Simulation summary

We ran DFT (r2SCAN) on monoclinic TiSc2O5(10-2) surface (space group P21/c) and found that its ionization potential (IP) is 6.5 eV.
When hexagonal HgXe35(11-20) surface (space group P-6m2) is calculated with r²SCAN+rVV10, the ionization potential (IP) is 6.7 eV.